r2SCAN gives the (0001) surface plane of β-Si3N4 (film 7.3 angstroms in thickness) an ionization energy of 6.00 eV.
PBEsol predicts that the (11-20) surface plane of AuInSe2 (space group R3m, no. 160) (film 4.3 angstroms in thickness) has an ionization energy of 5.62 eV.
RPBE predicts that the (11-20) surface plane of In2PSb (space group R3m, no. 160) (film 8.8 angstroms in thickness) has an ionization energy of 4.63 eV.
PBE gives the (010) surface plane of MgHf2O5 (space group Cmcm, no. 63) (film 10.3 angstroms in thickness) an ionization energy of 7.07 eV.
PBE+D3 gives an ultrathin sheet of MgSbSe3 (space group R-3, no. 148) (1L nanosheet) an ionization energy of 5.97 eV.
PBEsol predicts that the (0001) surface plane of Mg3P2 (space group P-3m1, no. 164) (film 13.0 angstroms in thickness) has an ionization energy of 3.90 eV.
HSE06@PBE gives Te substituting for Se in a sheet of In3AlGa2S3Se3 (1 in 9) an ionization energy of 5.94 eV.
LDA gives the (010) surface plane of ZnSnAsP (space group Cc, no. 9) (film 4.1 angstroms in thickness) an ionization energy of 5.41 eV.
As measured, ZnS (phase not stated) has an ionisation energy of 7.5 eV (photothreshold). WC predicts that the (10-10) surface plane of 6H-ZnS (film 10.9 angstroms in thickness) has an ionization energy of 5.12 eV.
PBE predicts that the (001) surface of rock-salt RbBr (space group Fm-3m) (13.6 Å film) has an ionization energy of 5.82 eV.
PBEsol+D3(BJ) gives the (110) surface plane of rutile GeO2 (space group P42/mnm, no. 136) (film 15.7 angstroms in thickness) an ionization energy of 7.76 eV.
TPSS gives an ultrathin sheet of 3R-MoSe2 (1L nanosheet) an ionization energy of 5.36 eV.
PBE predicts that the (010) surface plane of Ge2STe (space group Cm, no. 8) (film 8.1 angstroms in thickness) has an ionization energy of 4.94 eV.
PBE gives an ultrathin sheet of 2H-WTe2 (1L nanosheet) an ionization energy of 4.67 eV.
HSE06@PBE gives the (100) surface plane of GeSiO4 (space group Cmmm, no. 65) (film 15.3 angstroms in thickness) an ionization energy of 9.37 eV.
PBE+D3(BJ) predicts that a sheet of Sn3SSe5 (space group R3) (2 layers) (remark: doubtful) has an ionization energy of 5.96 eV.